Calculated properties

Q: What does AM05 give for Re substituting for Sn in alpha-PbO2-type SnO2 (space group Pbcn) (1 in 8)?
A: The total spin magnetic moment of the cell is 2.969 μB.